DFT results

NiPt2 (space group P-3m1, no. 164); r2SCAN; ħω_p: 6.75 eV; vF,rms: 7.16 ×10⁵ m/s; ρ0λ product: 8.10 ×10⁻¹⁶ Ω m²; lowest Drude plasma frequency: 2.88 eV; max. plasma freq.: 8.01 eV; ρλ product along the best axis: 5.81 ×10⁻¹⁶ Ω m²
Ba6AsTe2At3 (space group C2/m); r2SCAN+rVV10; ħω_p: 2.78 eV; vF,rms: 5.55 ×10⁵ m/s; ρ0λ product: 36.3 ×10⁻¹⁶ Ω m²; lowest Drude plasma frequency: 2.53 eV; max. plasma freq.: 2.92 eV; ρλ product along the best axis: 33.6 ×10⁻¹⁶ Ω m²
IO6Sr2 (space group P4/mnc, no. 128); r2SCAN; ħω_p: 0.46 eV; vF,rms: 1.07 ×10⁵ m/s; ρ0λ product: 277 ×10⁻¹⁶ Ω m²; lowest Drude plasma frequency: 0.40 eV; max. plasma freq.: 0.48 eV; ρλ product along the best axis: 269 ×10⁻¹⁶ Ω m²
CoNi7Pt4 (space group P-1, no. 2); r2SCAN; ħω_p: 5.20 eV; vF,rms: 3.82 ×10⁵ m/s; ρ0λ product: 8.87 ×10⁻¹⁶ Ω m²; lowest Drude plasma frequency: 5.04 eV; max. plasma freq.: 5.40 eV; ρλ product along the best axis: 7.92 ×10⁻¹⁶ Ω m²
Pd6Ag2Ge (space group P-62m); r2SCAN; ħω_p: 4.94 eV; vF,rms: 6.70 ×10⁵ m/s; ρ0λ product: 14.0 ×10⁻¹⁶ Ω m²; lowest Drude plasma frequency: 4.48 eV; max. plasma freq.: 5.74 eV; ρλ product along the best axis: 9.89 ×10⁻¹⁶ Ω m²
Ir2MgRhSc4 (space group R-3m, no. 166); r2SCAN; ħω_p: 3.58 eV; vF,rms: 5.31 ×10⁵ m/s; ρ0λ product: 20.8 ×10⁻¹⁶ Ω m²; lowest Drude plasma frequency: 3.30 eV; max. plasma freq.: 3.71 eV; ρλ product along the best axis: 19.8 ×10⁻¹⁶ Ω m²
Ba2OS3Ta (space group Immm, no. 71); r2SCAN; ħω_p: 2.62 eV; vF,rms: 5.75 ×10⁵ m/s; ρ0λ product: 41.7 ×10⁻¹⁶ Ω m²; lowest Drude plasma frequency: 0.58 eV; max. plasma freq.: 3.95 eV; ρλ product along the best axis: 17.7 ×10⁻¹⁶ Ω m²
Ni6SbAs (space group P4/mmm); r2SCAN; ħω_p: 3.66 eV; vF,rms: 2.65 ×10⁵ m/s; ρ0λ product: 11.3 ×10⁻¹⁶ Ω m²; lowest Drude plasma frequency: 3.17 eV; max. plasma freq.: 3.88 eV; ρλ product along the best axis: 10.2 ×10⁻¹⁶ Ω m²
Ga8Ir2Mn (space group C2/m, no. 12); r2SCAN; ħω_p: 2.48 eV; vF,rms: 4.21 ×10⁵ m/s; ρ0λ product: 36.2 ×10⁻¹⁶ Ω m²; lowest Drude plasma frequency: 1.90 eV; max. plasma freq.: 3.01 eV; ρλ product along the best axis: 24.5 ×10⁻¹⁶ Ω m²
CuRh2Ta (space group Fm-3m, no. 225); r2SCAN; ħω_p: 3.47 eV; vF,rms: 5.21 ×10⁵ m/s; ρ0λ product: 23.4 ×10⁻¹⁶ Ω m²
As2BaBiPd4 (space group P4/mmm, no. 123); r2SCAN; ħω_p: 4.43 eV; vF,rms: 5.60 ×10⁵ m/s; ρ0λ product: 14.4 ×10⁻¹⁶ Ω m²; lowest Drude plasma frequency: 1.58 eV; max. plasma freq.: 5.31 eV; ρλ product along the best axis: 10.1 ×10⁻¹⁶ Ω m²
LiPbPd (space group P63/mmc, no. 194); r2SCAN; ħω_p: 6.46 eV; vF,rms: 9.47 ×10⁵ m/s; ρ0λ product: 11.4 ×10⁻¹⁶ Ω m²; lowest Drude plasma frequency: 6.34 eV; max. plasma freq.: 6.70 eV; ρλ product along the best axis: 10.7 ×10⁻¹⁶ Ω m²
BaCa3Mg (space group Pm-3m, no. 221); r2SCAN; ħω_p: 1.81 eV; vF,rms: 2.22 ×10⁵ m/s; ρ0λ product: 38.8 ×10⁻¹⁶ Ω m²; transport spin polarisation: -15 %
NiPd3P2 (space group Ibam); r2SCAN; ħω_p: 3.87 eV; vF,rms: 3.94 ×10⁵ m/s; ρ0λ product: 14.3 ×10⁻¹⁶ Ω m²; lowest Drude plasma frequency: 3.38 eV; max. plasma freq.: 4.58 eV; ρλ product along the best axis: 11.2 ×10⁻¹⁶ Ω m²
Nb2RhV3 (space group P63/mmc, no. 194); r2SCAN; ħω_p: 3.04 eV; vF,rms: 2.45 ×10⁵ m/s; ρ0λ product: 14.3 ×10⁻¹⁶ Ω m²; lowest Drude plasma frequency: 2.47 eV; max. plasma freq.: 3.94 eV; ρλ product along the best axis: 8.77 ×10⁻¹⁶ Ω m²
CrMo5W4 (space group P4/mmm, no. 123); r2SCAN; ħω_p: 6.76 eV; vF,rms: 7.35 ×10⁵ m/s; ρ0λ product: 8.50 ×10⁻¹⁶ Ω m²; lowest Drude plasma frequency: 6.59 eV; max. plasma freq.: 6.85 eV; ρλ product along the best axis: 8.32 ×10⁻¹⁶ Ω m²